Computed values

At the PBEsol level, C2Nb2V [R-3m] shows an electron-phonon resistivity at 300 K of 17.3 μΩ·cm.